DFT results

[r2SCAN+rVV10] LaPtSb (space group P63/mmc): formation energy = -1.32 eV per atom
[r2SCAN+U+rVV10] SrMnSnBr6 (space group P-31c): sizes of spin moments (with spin-orbit coupling, Mn) = 4.56 μB
[r2SCAN] HfNb5C6 (space group C2/m): interband ε2 (3 eV) = 8.6, interband ε2 (5 eV) = 13
[r2SCAN] SrS3 (space group P-421m): electron mass (in the ab plane) = 0.65 m_e, electron mass (along c) = 3.5 m_e